First-principles data

- 2H-MoSe2 [P6_3/mmc], chlorine dopant on a selenium site: DD-RSH-CAM shortest Cl–Mo separation, defect charge 0 2.46 angstrom, off-center distance of the Cl dopant, charge state 0 0.07 angstrom, shortest Cl–Mo separation, defect charge -1 2.53 angstrom, off-center distance of the Cl dopant, charge state -1 0.04 angstrom
- pair of neutral P and Cr atoms in vacuum, projectile: P, target: Cr at rest, energy: lab frame, scattering: classical, potential: repulsive part, state: lowest found: scalar-relativistic r2SCAN (remark: not checked against measurements) nuclear stopping cross section per target atom at a projectile energy of 160 eV 228 eV Å², nuclear stopping cross section per target atom at a projectile energy of 479 eV 410 eV Å², nuclear stopping cross section per target atom at a projectile energy of 1596 eV 646 eV Å², nuclear stopping cross section per target atom at a projectile energy of 4787 eV 870 eV Å²
- tetragonal ZrO2:Ga,Nb (P42/nmc, 6.25% Ga and 6.25% Nb relative to all cations), σ = 0, single SQS configuration, Zr28Ga2Nb2O64: HSE06 on r2SCAN+rVV10 geometries (remark: not checked against measurements) calculated E_gap (counting any defect levels) 4.75 eV
- gas-phase dissociative ionization e⁻ + Cu(acac)(PF3) → Cu(PF3) + acac⁺ (rearranged) + 2 e⁻, acac: acetylacetonato: r2SCAN-D4//ωB97X-D3(BJ) (remark: not checked against measurements) 0 K thermochemical threshold energy 13.03 eV
- SrTiO3 with the perovskite structure, epitaxial (110) film at +2% misfit strain, monoclinic Cc: DFT-LDA (remark: not checked against measurements; its symmetry isn't settled) elastic strain energy relative to the stress-free state 46.1 meV per formula unit, average biaxial stress (+ tensile, − compressive) 6.2 GPa
- gaseous Sn(OMe), name: methoxotin: ωB97X-D3(BJ) zero-point vibrational energy (ZPVE) 1.117 eV, lowest vibrational frequency in the harmonic approximation 116 cm⁻¹, maximum harmonic vibrational wavenumber 3091 cm⁻¹
- ZB GaAs, gallium-on-arsenic antisite, charge +1, spin 3/2, about Td symmetry, nucleus: Ga with 3 As at 2.44 Å and 1 Ga at 2.56 Å, 2.56 Å from the atom with the most spin, mean of 4 alike: HSE (remark: the ground state is unsure; the isotropic part lacks core polarization) smallest-magnitude principal value of the ⁶⁹Ga hyperfine tensor 35.1 MHz, intermediate-magnitude principal value of the ⁶⁹Ga hyperfine tensor 35.1 MHz, principal value of A(⁶⁹Ga) with the greatest magnitude 99.6 MHz
- the aqueous cleavage of the Si-Cl bond of SiCl2(OH)-Cl by acid hydrolysis with H3O⁺, 3 further explicit waters, etchant at 1 mol/L, associative path: ωB97M-V/C-PCM//B3LYP-D4 (remark: this method missed its lab check; probably too high, as the hydronium must stay beside the bond) G_rel of the reactant complex (RC) at 25 °C, with the infinitely separated reactants set to zero 37.4 kJ/mol, relative Gibbs energy of TS1 (Si-O formation, 25 °C, separated reactants taken as zero) 77.7 kJ/mol, relative Gibbs energy of intermediate 1 (adduct, 25 °C, separated reactants = 0) 85.8 kJ/mol, second-intermediate free energy referenced to the free reactants (adduct, 25 °C) 78.9 kJ/mol, Gibbs free energy of TS3 (Si-Cl bond cleavage) relative to the separated reactants at 25 °C 85.5 kJ/mol, Gibbs free energy change from the separated reactants to the product complex at 25 °C 43.4 kJ/mol
- the gas-phase dissociative ionization e⁻ + ReO3Br → ReO2Br⁺ + O + 2 e⁻: ωB97M-V//ωB97X-D3(BJ) (remark: not checked against measurements) 0 K thermochemical threshold energy 15.45 eV
- low quartz (SiO2), phosphorus dopant on an oxygen site: r²SCAN no. of unpaired e⁻ (charge +3) 0.0, no. of unpaired e⁻ (charge +2) 1, no. of unpaired e⁻ (charge +1) 0.0, no. of unpaired e⁻ (charge 0) 1, no. of unpaired e⁻ (charge -1) 0.0
- initially bare anatase TiO2(101), after replacing 2.6 O per nm² by S, 1.16 nm² cell: rev-vdW-DF2//r2SCAN+rVV10 vacuum level offset between the modified and unmodified surfaces (modified minus unmodified), referenced to the bulk-like region of the slab 0.36 eV
- amorphous 1:2:1 indium-gallium-zinc oxide, O atom (bonded to 2 Ga and 1 Zn at 1.82 to 2.00 Å), pristine structure from quench run 4: HSE06 on r2SCAN geometries (remark: such values missed their lab check; a learned potential made the glass) ¹⁷O quadrupole coupling constant (C_Q) 5.45 MHz